formula & space group & method & HSE06 bandgap shift for an in-plane strain of +1% [meV] \\
\hline
BaSrS2 & P4/nmm & HSE06, on r2SCAN+rVV10's cells & 34 \\
Pb2SeCl2 & P-3m1 & HSE06, on r2SCAN+rVV10's cells & -45 \\
half-Heusler LiZnSb & - & HSE06, on r2SCAN+rVV10's cells & -114 \\
LiScS₂ & R3̄m, No. 166 & HSE06, on r2SCAN+rVV10's cells & 100 \\